With rev-vdW-DF2, we obtain for Mn2P2S3Se3 in Cm a formation energy of -0.3 eV/atom.

With LDA (VWN), we obtain for a nanosheet of ZrSSe (using the PtSSe cell parameters) a computed band gap of 0.3 eV.